Simulation summary

Formula; Symmetry; Theory; Result
orthorhombic NiCoLa2; Amm2; r²SCAN; Fermi-level density of states 0.66 per eV per atom
orthorhombic aluminum monotelluride; Fmm2; r2SCAN+rVV10; "mean Al Bader volume 11.7 Å^3; mean Te Bader volume 48.5 Å^3"
hexagonal Al4Ag6Y; P-6m2; r²SCAN; "per-atom electron population of the occupied Y(4d) states 2.2; occupied Y 4d band centre relative to EF -1.77 eV; per-atom electron population of the occupied Ag(4d) states 9.7; occupied Ag 4d band centre relative to EF -5.60 eV; per-atom electron population of the occupied Al(3p) states 2.5; occupied Al 3p band centre relative to EF -3.26 eV"
MgZr2TiN; P4/mmm; r²SCAN; "volume-normalized absorption cross section of a small nanosphere in water (400–700 nm) 14 μm²/μm³; volume-normalized absorption cross section of a small nanosphere in water (700–1350 nm) 5.5 μm²/μm³"
C10H9Cl2N3Zn; P-1; r2SCAN+rVV10; "per-atom electron population of the occupied H(1s) states 0.7; H 1s-band center vs. VBM (occupied states) -6.29 eV; per-atom electron population of the occupied Cl(3p) states 5.7; Cl 3p-band center vs. VBM (occupied states) -1.70 eV"
monoclinic NpCu2Br6; P2_1/c; r2SCAN+rVV10; "effective mass of holes in the b direction 6.7 mₑ; hole effective mass at 6° from the normal to the bc plane 17 mₑ; m* of holes at 6° from the c-axis 21 mₑ"
orthorhombic iron oxychloride; Pmmn; HSE06; "largest unsigned sphere-projected magnetic moment among iron sites 3.94 Bohr magnetons; largest unsigned sphere-projected magnetic moment among chlorine sites 0.18 Bohr magnetons; largest unsigned sphere-projected magnetic moment among oxygen sites 0.18 Bohr magnetons"
trigonal VTa2O6; P-31m; r2SCAN+U; "electric field gradient (EFG) Vzz at tantalum nuclei 14.7 ×10²¹ V/m²; η of the EFG at Ta 0.00; abs(CQ) for Ta 1126 MHz; highest pure quadrupole resonance frequency of tantalum 241 MHz; electric field gradient (EFG) Vzz at vanadium nuclei 0.37 ×10²¹ V/m²; η of the EFG at V 0.00"